DFT results

compound & space group & method & remark & result \\
\hline
monoclinic lithium manganese tin sulfide (Li$_2$MnSnS$_4$) & Pc & r2SCAN and HSE06 & signs depend on the cell's orientation & e$_{11}$ -0.32 C/m2; e$_{12}$ 0.17 C/m2; e$_{13}$ 0.17 C/m2; e$_{15}$ -0.01 C/m2; e$_{24}$ 0.01 C/m2; e$_{26}$ 0.13 C/m2 \\
orthorhombic zinc aluminum sulfide (ZnAl$_4$S$_7$) & Pmn2$_1$ & r2SCAN+rVV10 and r2SCAN & - & frequency of the strongest IR mode 450 cm⁻¹; I$_{IR}$ of the strongest band 765 km/mol; total infrared absorption intensity 5193 km/mol; highest LO frequency of the IR-active modes 554 cm⁻¹ \\
orthorhombic ordered Hg$_{0.5}$Zn$_{0.5}$Se & Pmn2$_1$ & r2SCAN+rVV10 and r2SCAN & signs depend on the cell's orientation & piezoelectric modulus d$_{15}$ 7.9 pC/N; piezoelectric modulus d$_{24}$ -10.6 pC/N; piezoelectric modulus d$_{31}$ 5.7 pC/N; piezoelectric modulus d$_{32}$ -2.5 pC/N; piezoelectric modulus d$_{33}$ -3.0 pC/N \\
tetragonal barium silver fluoride (BaAg$_2$F$_8$) & I$\bar{4}$ & DFT (r2SCAN) & - & specific heat at constant volume at 298 K 0.464 kJ/(kg K) \\